Calculated properties

- spinel ZnGa2O4 (Fd-3m): PBEsol+U calculated smallest direct gap 2.879 eV